With SevenNet-l3i5 (machine-learned potential), we obtain for V3Se4 [C2/m, monoclinic] (remark: not the ground state) a formation energy from the elements of -0.73 eV atom⁻¹.
With SOGGA11, we obtain for Ta2NbW9 [Immm, orthorhombic] a formation energy from the elements of -0.08 eV atom⁻¹.
Calculations on BaSrTiRuO6 [F-43m, cubic] with SevenNet-0 (machine-learned potential) yield a formation energy from the elements of -2.47 eV atom⁻¹.
With r²SCAN+rVV10, we obtain for ZrWO4 [I41/amd, tetragonal] a formation energy from the elements of -2.65 eV atom⁻¹.
Calculations on Sb2SeTe2 [P-1, triclinic] with rev-vdW-DF2 yield a formation energy from the elements of -0.17 eV atom⁻¹.
With PET-OMAD-S (machine-learned potential), we obtain for Cs2TcBr4I2 [I4/mmm, tetragonal] a formation energy from the elements of -1.05 eV atom⁻¹.
With TM, we obtain for K2LiInAs2 [Cmce] (remark: doubtful: it includes the strain energy of another functional's geometry) a formation energy from the elements of -0.60 eV atom⁻¹.
With PET-OMat-S (machine-learned potential), we obtain for HgMgSe2 [I-42d] a formation energy from the elements of -0.71 eV atom⁻¹.
With PET-OMat-S (machine-learned potential), we obtain for LiY3 [P63/mmc, hexagonal] a formation energy from the elements of 0.18 eV atom⁻¹.
Calculations on KTlCl2 [R3m, rhombohedral] with r2SCAN yield a formation energy from the elements of -1.69 eV atom⁻¹.
Calculations on Pd9SnPb2 [P-3m1, trigonal] with AM05 yield a formation energy from the elements of -0.34 eV atom⁻¹.
With rev-vdW-DF2, we obtain for Ba2SrCaTe4 [P2/m, monoclinic] (remark: doubtful: it includes the strain energy of another functional's geometry) a formation energy from the elements of -1.78 eV atom⁻¹.
Calculations on SrS3 [Aea2, orthorhombic] with SevenNet-0 (machine-learned potential) (remark: doubtful: it relaxed to a cell whose proportions differ from the given one's by over 8%) yield a formation energy from the elements of -1.02 eV atom⁻¹.
Calculations on Nb6WMo5 [Immm, orthorhombic] with PET-MAD-S 1.6 (machine-learned potential) yield a formation energy from the elements of -0.08 eV atom⁻¹.
Calculations on Pd2Cu7Sn3 [Imm2, orthorhombic] with PET-OMat-S (machine-learned potential) yield a formation energy from the elements of -0.12 eV atom⁻¹.
Calculations on Y2ScInN4 [Pmm2] with vdW-DF3-opt2 (remark: doubtful: it includes the strain energy of another functional's geometry) yield a formation energy from the elements of -1.44 eV atom⁻¹.